formula & case & method & remark & trap energy E$_T$ − E$_V$ for the +1/-1 transition, with respect to the Si$_{0.5}$Ge$_{0.5}$ valence band [eV] \\
\hline
F at a regular Si–Si bond near the interface of SiO$_2$ on relaxed (unstrained) Si$_{0.5}$Ge$_{0.5}$(001) & Si$_{0.5}$Ge$_{0.5}$ side of interface 2, d = 0.7 Å & HSE & one site in one model; the passivant doesn't stay bonded at the defect; this method missed its lab check & 0.39 \\